First-principles data

r2SCAN molecular dynamics predicts that the recoil ejection of Al(OH) from the surface of hydroxylated α-Al2O3(1-102), with 4.1 terminal OH and 4.1 bridging OH per nm² (kick along the outward normal to the group Al(OH) as a whole, which has 5 Al-O bonds to the surface and whose Al lies 2.26 Å below the highest atom, 1.22 nm² cell at 0 K, one trajectory after a recoil of 20.88 eV) has a maximum displacement magnitude among slab atoms when the Al(OH) has just cleared the surface of 2.20 Å.
PBEsol ΔSCF on r2SCAN+rVV10 geometries predicts that a surface Re atom (bonded to 9 Re, and to N of the adsorbate; 0.1 Å above the adsorbate-free surface's top heavy atom; one of 2 alike) beside the adsorbed product of the step SiMe3(NMe2) → SiMe3* + NMe2* on clean Re(0001) (coverage = 0.95/nm2) (remark: its lab check passed, but had no case like this; the product may have lower forms) has a binding energy of the Re 4f7/2 photoemission line (zero at the Fermi level, calibrated using one measured line) of 40.42 eV and a rhenium 4f7/2 core-electron binding energy shift (ΔCEBE) from the same level in the substrate of -0.02 eV.